When CuNiIr (I4mm, #107) (at 7.5 GPa) is calculated with r2SCAN, the ΔV/V is -2.951 %.